Compound; System; Theory; Si-P distance (bond to the leaving group) [Å]
second intermediate in the aqueous cleavage of the Si-P bond of Si(OH)3-PH2 (a cluster model of phosphorus-doped silicon) by water; "3 further explicit waters, in pure water, associative path; at this point: with the bond broken and a new group on the center"; B3LYP-D4/C-PCM; 3.915